Q: What does r2SCAN+D3(BJ) give for a sheet of W4Se7S [R3m] (1 layer)?
A: The calculated energy band gap is 1.70 eV.